Calculated properties

Ti3CN2 in P-3m1 was studied in r2SCAN meta-GGA, where its density of states within about 0.4 eV of the Fermi level equals 0.361 states/eV per atom.
As4In8N3P in R3m was studied in PET-OMAD-S (machine-learned potential), where its volume equals 22.7 Å³ per atom.
Within r2SCAN meta-GGA, a (111) slab of B6Y in Pm-3m (11.8 Å thick layer) is found to have a work function of 4.25 eV. Experimentally, B6Y (Pm-3m) has a work function of 2.22 eV (Richardson work function, thermionic emission).
A thin (10-10)-oriented layer of CTa2 (thickness ≈ 8 Å, Ti substituted for the outermost Ta) was studied in DFT (PBEsol) (remark: doubtful: differences from other cells or methods may come from unequal k-meshes, smearings or other settings), where its largest spin moment on one atom equals 0.318 μB.
LiNaNb2O6 in R3 was studied in PBE0 (remark: doubtful: it includes the strain energy of another functional's geometry), where its energy of mixing from LiNbO3 and NaNbO3 in the R3c structure equals 16.85 meV/atom.
Within DFT (PBE), a (11-20) slab of Ge2SiSn in P3m1 (H-passivated thin film, t = 4.1 Å) is found to have a calculated band gap of 2.61 eV.
Within DFT (PBE), a (010) slab of Ge2PdPt in Pmc21 (18.8 Å thick layer) is found to have a work function of 4.72 eV.
A neutral Zr-on-Ni antisite in Zr2Ni in I4/mcm (24-atom cell) was studied in DFT-LDA, where its mean outward shift of the defect site's first shell of neighbours equals 0.116 Å and its largest shift of a host atom equals 0.125 Å.
A 2D form of In2SeTe in Pmn21 (1-layer) was studied in HSEsol, where its calculated band gap equals 2.09 eV.
A (110) slab of 3C-CSi (H-passivated thin film, t = 4.6 Å) was studied in DFT (PBE), where its electron affinity equals 2.56 eV.
Neutral Va_Hf (4-fold site) in Hf5N8Si in F-43m (28-site supercell) was studied in DFT (PBE), where its mean outward shift of the defect site's first shell of neighbours equals 0.122 Å and its largest shift of a host atom equals 0.122 Å.
CdMgSe5Zn3 in Imm2 was studied in DFT-LDA, where its calculated widest gap near the Fermi level equals 0.961 eV and its calculated gap between filled and empty levels equals 0.961 eV.
A (001) slab of Ga4Ni3 in C2/m (13.7 Å thick layer) was studied in SevenNet-0 (machine-learned potential), where its surface energy equals 1.08 J/m².
Within DFT (PBE), the (110) surface of zinc-blende BeS in F-43m (20.7 Å film) is found to have an ionization energy of 6.46 eV.
Pb5S2Se3 in C2/m was studied in AM05, where its calculated widest gap near the Fermi level equals 0.495 eV and its calculated gap between filled and empty levels equals 0.495 eV.
Within r2SCAN+rVV10, Al substituting for Ge in Li2GeO3 in Cmc21 (1 in 6) is found to have a substitution energy of -0.89 eV.
C4NbTa3 in Pm-3m was studied in PET-OMat-S (machine-learned potential), where its shear modulus (Hill average) equals 173.8 GPa, its Young's modulus (Hill average) equals 439.5 GPa, its highest zone-centre vibration of the computed cell equals 586.1 cm⁻¹ and its energy of mixing from TaC and NbC in the Fm-3m structure equals -1.993 meV/atom.
Be3STe3Zn in R3m was studied in DFT (PBE), where its formation energy equals -0.46 eV per atom.
A (100) slab of AuKS in Cmcm (12.5 Å thick layer) was studied in DFT (PBEsol), where its calculated band gap equals 1.94 eV.
Within DFT (PBE), Sn_P (site 1 of 6) in AlGaP2 in Cm (16.7% Sn doping) is found to have a lattice constant a of 20.99 Å, a lattice constant b of 3.832 Å, a lattice constant c of 6.606 Å, a mean distance from the doped site to its 4 nearest neighbours of 2.678 Å and a change in volume per atom of 6.125 %.
Within DFT (PBEsol), Zr_Ti (site 1 of 2) in BaO6SrTi2 in Cm (1 of 6 replaced) is found to have a lattice constant a of 5.631 Å, a lattice constant b of 5.627 Å, a lattice constant c of 8.002 Å, a mean distance from the doped site to its 6 nearest neighbours of 2.070 Å and a change in volume per atom of 2.878 %.
Within optB86b-vdW, NZr in P63/mmc is found to have a density of states within about 0.2 eV of the Fermi level of 0.254 states/eV per atom.
Sb_Zn (site 2 of 5) in STe4Zn5 in R3m (1 of 20 replaced) was studied in BLYP+D3, where its net spin moment of the cell equals 0.985 μB and its largest spin moment on one atom equals 0.518 μB.
Within r2SCAN meta-GGA, neutral Va_Pt (site 2 of 3) in Al2Pt3Zn3 in Pm (32-site supercell) is found to have a density of states within about 0.4 eV of the Fermi level of 0.268 states/eV per atom.